Compound & Symmetry & Case & Functional & Volume [Å³ per atom] \\
\hline
chalcopyrite CdSnAs2 & I-42d & - & r²SCAN & 28.4 \\
monoclinic Ag2GeS3TeZn & Cm & - & HSE06 & 23.7 \\
orthorhombic AlGa2N2P & Imm2 & (100)-plane biaxial strain: +1.5% & r2SCAN+D4 & 13.9 \\
rhombohedral intermetallic Mo2Ru4RhAl & R-3m & - & PBEsol & 14.0 \\
trigonal calcium indium aluminum chloride (CaInAlCl6) & P312 & - & LDA & 26.6 \\
ZrNb2C2 & Immm & - & r2SCAN+SOC & 14.2 \\
TiPt2S2Se4 & P3m1 & -1% biaxial strain in the (0001) plane & LDA & 19.0 \\
rhombohedral lanthanum iridium telluride (La2IrTe) & R-3m & - & r2SCAN+rVV10 & 29.9 \\
orthorhombic intermetallic TaPd5 & Cmmm & (010)-plane biaxial strain: +1.6% & HSE12s+SOC & 15.3 \\
tetragonal Ga2SbTe4 & I4/m & - & HSE06 & 32.4 \\
hexagonal intermetallic SrCo2Al3 & P6/mmm & - & r²SCAN & 16.8 \\
triclinic Ag2BeHfSeTe3 & P1 & - & r²SCAN & 28.7 \\